OH-terminated amorphous HfO2 (6.7 OH nm⁻²), HfI4 adsorbed on a full inhibitor layer of ethanol (bound by EtOH + OH* → C2H5O* + H2O; 5.9 per nm²), less one molecule per cell,, 1.19 nm² cell | transition-state theory on HSE06-D3(BJ)//r2SCAN+rVV10 (remark: not checked against measurements; one patch of a glass that a learned potential made; with estimated vibrations) | Arrhenius activation energy E_a,des for desorption of the intact molecule, T = 250 °C: 1.06 eV | log10 of the molecular desorption rate constant in s⁻¹ at 150 °C: 5.1 | log10 of the molecular desorption rate constant in s⁻¹ at 250 °C: 7.6 | log10 of the molecular desorption rate constant in s⁻¹ at 350 °C: 9.2
OH-terminated amorphous SiO2 (4.1 OH nm⁻²), pyridine adsorbed, 1.45 nm² cell | transition-state theory on optB88-vdW//r2SCAN+rVV10 (remark: not checked against measurements; one patch of a glass that a learned potential made; the slab has a lower form) | Arrhenius activation energy E_a,des for desorption of the intact molecule, T = 250 °C: 1.23 eV | log10 of the molecular desorption rate constant in s⁻¹ at 150 °C: 2.1 | log10 of the molecular desorption rate constant in s⁻¹ at 250 °C: 4.9 | log10 of the molecular desorption rate constant in s⁻¹ at 350 °C: 6.8 | log10 of the molecular desorption rate constant in s⁻¹ at 450 °C: 8.1
clean Ru(0001) surface, tricarbonyl(1,3-cyclohexadiene)ruthenium adsorbed on a full inhibitor layer of trimethoxy(propyl)silane (bound by Si(nPr)(OMe)3 → SiC6H15O3* + ½ H2; 1.9 per nm²), less one molecule per cell,, 1.57 nm² cell | transition-state theory on rev-vdW-DF2//r2SCAN+rVV10 (remark: not checked against measurements; with estimated vibrations) | Arrhenius activation energy E_a,des for desorption of the intact molecule, T = 250 °C: 0.81 eV | log10 of the molecular desorption rate constant in s⁻¹ at 150 °C: 8.4 | log10 of the molecular desorption rate constant in s⁻¹ at 250 °C: 10.2 | log10 of the molecular desorption rate constant in s⁻¹ at 350 °C: 11.5
bare Cu(111), TiBr4 adsorbed, 0.88 nm² cell | transition-state theory on r2SCAN+rVV10 | Arrhenius activation energy E_a,des for desorption of the intact molecule, T = 250 °C: 1.86 eV | log10 of the frequency factor for molecular desorption in s⁻¹ at 250 °C: 16.9 | log10 of the molecular desorption rate constant in s⁻¹ at 150 °C: -5.3 | log10 of the molecular desorption rate constant in s⁻¹ at 250 °C: -1.0 | log10 of the molecular desorption rate constant in s⁻¹ at 350 °C: 1.8 | log10 of the molecular desorption rate constant in s⁻¹ at 450 °C: 3.9
a-Si3N4 with 4.3 NH2/nm² and 4.3 NH/nm², bis(cyclopentadienyl)dimethylhafnium adsorbed, 1.16 nm² cell | transition-state theory on ωB97M-V//r2SCAN+rVV10 (remark: not checked against measurements; one patch of a glass that a learned potential made; the slab has a lower form) | Arrhenius activation energy E_a,des for desorption of the intact molecule, T = 250 °C: 0.87 eV | log10 of the molecular desorption rate constant in s⁻¹ at 150 °C: 7.4 | log10 of the molecular desorption rate constant in s⁻¹ at 250 °C: 9.4 | log10 of the molecular desorption rate constant in s⁻¹ at 350 °C: 10.7 | log10 of the molecular desorption rate constant in s⁻¹ at 450 °C: 11.6
OH-terminated amorphous Al2O3 (7.2 OH nm⁻²), bis(ethylcyclopentadienyl)ruthenium adsorbed on a full inhibitor layer of aniline (bound by aniline + OH* → C6H6N* + H2O; 4.5 per nm²), 1.11 nm² cell | transition-state theory on r2SCAN+rVV10 (remark: not checked against measurements; one patch of a glass that a learned potential made; the slab has a lower form; with estimated vibrations) | Arrhenius activation energy E_a,des for desorption of the intact molecule, T = 250 °C: 0.57 eV | log10 of the frequency factor for molecular desorption in s⁻¹ at 250 °C: 18.2 | log10 of the molecular desorption rate constant in s⁻¹ at 150 °C: 11.4 | log10 of the molecular desorption rate constant in s⁻¹ at 250 °C: 12.7
OH-terminated amorphous TiO2 (4.1 OH nm⁻²), TiCl4 adsorbed on a full inhibitor layer of aniline (bound by aniline + OH* → C6H6N* + H2O; 2.7 per nm²), less one molecule per cell,, 1.46 nm² cell | transition-state theory on optB88-vdW//r2SCAN+rVV10 (remark: not checked against measurements; one patch of a glass that a learned potential made; with estimated vibrations) | Arrhenius activation energy E_a,des for desorption of the intact molecule, T = 250 °C: 1.99 eV | log10 of the molecular desorption rate constant in s⁻¹ at 150 °C: -6.9 | log10 of the molecular desorption rate constant in s⁻¹ at 250 °C: -2.4 | log10 of the molecular desorption rate constant in s⁻¹ at 350 °C: 0.7
clean W(110) surface, tetrakis(dimethylamido)hafnium adsorbed on a full inhibitor layer of iodoethane (bound by EtI → C2H4* + I* + ½ H2; 2.7 per nm²), less one molecule per cell,, 1.48 nm² cell | transition-state theory on r2SCAN+rVV10 (remark: not checked against measurements; the reference layer relaxed to a lower form; with estimated vibrations) | Arrhenius activation energy E_a,des for desorption of the intact molecule, T = 250 °C: 0.94 eV | log10 of the frequency factor for molecular desorption in s⁻¹ at 250 °C: 19.1 | log10 of the molecular desorption rate constant in s⁻¹ at 150 °C: 7.8 | log10 of the molecular desorption rate constant in s⁻¹ at 250 °C: 10.0 | log10 of the molecular desorption rate constant in s⁻¹ at 350 °C: 11.4
clean Mo(110) surface, bis(ethylcyclopentadienyl)ruthenium adsorbed on a full inhibitor layer of acetic acid (bound by AcOH → C2H3O* + O* + ½ H2; 3.9 per nm²), less one molecule per cell,, 1.54 nm² cell | transition-state theory on rev-vdW-DF2//r2SCAN+rVV10 (remark: not checked against measurements; with estimated vibrations) | Arrhenius activation energy E_a,des for desorption of the intact molecule, T = 250 °C: 0.93 eV | log10 of the molecular desorption rate constant in s⁻¹ at 150 °C: 7.1 | log10 of the molecular desorption rate constant in s⁻¹ at 250 °C: 9.3 | log10 of the molecular desorption rate constant in s⁻¹ at 350 °C: 10.7
OH-terminated amorphous Ta2O5 (4.7 OH nm⁻²), MoCl5 adsorbed on a full inhibitor layer of ethanol (bound by EtOH + OH* → C2H5O* + H2O; 4.7 per nm²), less one molecule per cell,, 1.27 nm² cell | transition-state theory on optB88-vdW//r2SCAN+rVV10 (remark: not checked against measurements; it binds more strongly between the inhibitors; one patch of a glass that a learned potential made; rates may be too high at low temperature; the slab has a lower form; with estimated vibrations) | Arrhenius activation energy E_a,des for desorption of the intact molecule, T = 400 °C: 1.06 eV | log10 of the molecular desorption rate constant in s⁻¹ at 250 °C: 6.7 | log10 of the molecular desorption rate constant in s⁻¹ at 400 °C: 9.0 | log10 of the molecular desorption rate constant in s⁻¹ at 550 °C: 10.4
hydroxylated m-ZrO2(-111), bridging OH coverage 4.5 nm⁻², MoCl5 adsorbed on a full inhibitor layer of aniline (bound by aniline + OH* → C6H6N* + H2O; 2.3 per nm²), 1.33 nm² cell | transition-state theory on r2SCAN+rVV10 (remark: not checked against measurements; with estimated vibrations) | Arrhenius activation energy E_a,des for desorption of the intact molecule, T = 400 °C: 2.06 eV | log10 of the frequency factor for molecular desorption in s⁻¹ at 400 °C: 17.2 | log10 of the molecular desorption rate constant in s⁻¹ at 250 °C: -2.6 | log10 of the molecular desorption rate constant in s⁻¹ at 400 °C: 1.8 | log10 of the molecular desorption rate constant in s⁻¹ at 550 °C: 4.6
amorphous Si2N2O (1.7 NH2/nm², 3.4 OH/nm², 3.4 NH/nm²), PH3 adsorbed, 1.18 nm² cell | transition-state theory on HSE06-D3(BJ)//r2SCAN+rVV10 (remark: not checked against measurements; one patch of a glass that a learned potential made; the slab has a lower form) | Arrhenius activation energy E_a,des for desorption of the intact molecule, T = 250 °C: 0.29 eV | log10 of the molecular desorption rate constant in s⁻¹ at 150 °C: 10.9 | log10 of the molecular desorption rate constant in s⁻¹ at 250 °C: 11.6 | log10 of the molecular desorption rate constant in s⁻¹ at 350 °C: 12.0 | log10 of the molecular desorption rate constant in s⁻¹ at 450 °C: 12.3